First-principles data

compound  space group  system  method  remark  result
amorphous 5:1:3 indium-gallium-zinc oxide  -  O atom (neighbours Zn at 2.11 Å (which has 4 O), In at 2.12 Å (5 O), Zn at 2.20 Å (5 O), In at 2.32 Å (5 O); 2.54 Å from the defect) at an O vacancy (charge +2; the missing O was bonded to 3 In; nearest metals In at 2.3 Å, In at 2.6 Å, In at 2.6 Å, Zn at 2.9 Å and In at 2.9 Å), broadening = 1 eV, energy calibrated to expt. ZnO peak  r²SCAN with a full core hole  not checked against measurements; a learned potential made the glass  absolute height of the 1st of 3 peaks in the oxygen K-edge absorption spectrum 0.87 Mb; cross section at the 2nd of 3 maxima in the O K-edge NEXAFS 0.90 Mb; O K-edge XANES intensity at the top of peak 3 of 3 (as a cross section) 0.38 Mb
Si–Ge oxidation by H₂O₂(aq) in SiGe modeled as the SiH₂(GeH₃)-GeH₃ cluster  -  stepwise oxidative pathway, 1 M etchant, 3 added explicit waters  r²SCAN-D4/SMD//B3LYP-D4  this method missed its lab check  Gibbs energy change ΔG for forming the prereaction complex from the separated reactants at 25 °C 30.8 kJ/mol; Gibbs free energy of the intermediate (adduct) relative to the separated reactants at 25 °C 87.6 kJ/mol; G(TS2) − G(separated reactants) at 25 °C (TS2: Ge–O formation, Si–Ge and O–O cleavage, H transfer) 90.6 kJ/mol; ΔG(separated reactants → product complex) at 25 °C -384.3 kJ/mol
gas-phase reaction SeH(NEtMe) → Se + HNEtMe  -  -  ωB97M(2)//PBE0-D3(BJ)  not checked against measurements  ΔH_298K for the reaction 130.4 kJ/mol
gas-phase ion-pair formation e⁻ + TaCl5(thf) → TaCl4(thf)⁺ + Cl⁻ + e⁻  -  thf: tetrahydrofuran  PBE0-D3(BJ)//ωB97X-D3(BJ)  not checked against measurements  thermodynamic threshold (T = 0 K) 6.57 eV
C  Fd-3m  vacancy of C next to interstitial H, in its lowest form at each charge  DD-r²SCAN  -  acceptor level (−/0) above E_v 2.58 eV; pressure dependence of the (0/-1) level above E_V, d(E_T − E_V)/dP -3 meV/GPa; pressure derivative of the (0/-1) level depth below the conduction-band minimum 8 meV/GPa
Al  Fm-3m, #225  As_Al at the ISF on the (111) plane, with respect to the same site in the bulk  RPBE on rescaled r²SCAN geometries (VASP)  not checked against measurements  segregation energy in a hexagonally stacked layer 1.2 Å from the fault centre -0.089 eV; site energy at 3.5 Å from the fault center (cubic stacking) -0.011 eV
bond scission of adsorbed CH₃CH(CH₃)CH(CH₃)CH₃ that gives CH₃CH(CH₃)C(CH₃)CH₃* and H* on ruthenium (10-11)  -  -  RPBE//rev-vdW-DF2  -  transition-state energy referenced to the vapor-phase reactant 1.43 eV
interstitial O in the subsurface of Si-terminated TaSi₂(10-12)  -  adsorbate density 4.9 O nm⁻² (5/cell), lowest-energy subsurface position of the weakest-bound atom for depths down to 2.15 Å, remaining adsorbates on the surface  rev-vdW-DF2  this method missed its lab check on pure metals  energy relative to adsorbed O 1.08 eV
SiHI on Cu(111)  -  -  optB88-vdW//rev-vdW-DF2  the same calculation in rev-vdW-DF2 missed its lab check  reaction energy to form it from the gases SiH₄, HI and H₂ -1.32 eV
bond scission of adsorbed CH₃CH₂NHCH₃ that gives CH₃CHNHCH₃* and H* on iridium (111)  -  -  RPBE//rev-vdW-DF2  not checked against measurements  energy change of the surface reaction, each species adsorbed on its own -0.20 eV
amorphous indium zinc oxide with an atomic In:Zn ratio of 1:1  -  O atom (bonded to 3 In and 1 Zn at 2.01 to 2.26 Å), melt-quench model no. 2, without defects  LAK on r²SCAN geometries  such values missed their lab check; a learned potential made the glass  electric quadrupole coupling constant C_Q of the O-17 nucleus 2.44 MHz
aqueous cleavage of the Si-Cl bond of Si(OSiH3)2(OH)-Cl (a cluster model of SiO2 with leftover Cl) by water (helped by HF)  -  3 additional explicit water molecules, 1 M etchant, associative mechanism  PBE0-D3(BJ)/SMD//B3LYP-D4  this method missed its lab check  Gibbs energy of activation at 25 °C taken as the largest increase from the reactants or any preceding minimum 51.6 kJ/mol; lg(k/s⁻¹) per bond from Eyring theory at 25 °C and c(etchant) = 1 mol/L 3.7